First-principles data

freestanding ZrO2 membrane with (101) faces and 8 cation layers, derived from the polar oIII polymorph (Pca2_1), 37 Å² surface cell with 1 O chemisorbed on each side in a peroxide configuration, polar along [001] / r²SCAN+rVV10 (remark: not checked against measurements; it may have no barrier to the lower form; only metastable) / spacing between cation layers 7 and 8 (counted from the polarization's positive face) 1.620 Å